SrGaGeH (P3m1), (01-12) surface / r²SCAN+rVV10 (remark: may be polar) / surface energy γ 1.04 J m⁻²